crystal, symmetry, case, functional, calculated band gap [eV]
trigonal In3NiPd, P-3m1, -, HSE12s, 0.00
orthorhombic Cs2SeTe2, Cmc2_1, -, HSE06, 1.30
monoclinic Ti3Se4STe, Cm, -, rev-vdW-DF2, 0.00
tetragonal ScY2Ge2, P4/mbm, "(101) face, film thickness 9.1 Å", HSE06, 0.00
Nb2SiSTe, P3m1, -, HSEsol, 0.00
monoclinic HgCdSe2, Cm, "(010) face, film thickness 4.3 Å", rev-vdW-DF2, 1.58
ScSbSe2Te, Cm, "sheet, 1 layer", LDA, 0.55
monoclinic CrMoAs3P, Cm, -, PBEsol, 0.00
monoclinic SrAsH, P2_1/m, "(110) face, film thickness 15.8 Å", HSE06, 1.43
monoclinic VMoS4, Cm, -, HSE06+D3(BJ), 0.00
tetragonal Zn3La2Ca, P4/mmm, -, vdW-DF3-opt2, 0.00
hexagonal IrLaSb, P-62m, "(10-10) face, film thickness 6.5 Å", HSE06, 0.00